hydroxylated monoclinic HfO2(-111), with 2.3 terminal OH and 2.3 bridging OH per nm², surface O atom (bonded to 3 Hf, and to V of the adsorbate; 1.4 Å below the adsorbate-free surface's top heavy atom) beside the adsorbed product of the step O-H* + VO(OiPr)3 → O-VO(OiPr)2* + iPrOH, coverage 0.76 per nm² / r2SCAN+rVV10 (remark: the product may have lower forms) / shortest O–Hf bond length 2.17 Å / maximum O–Hf bond length 2.19 Å / O(surface)-V(adsorbate) bond distance 2.17 Å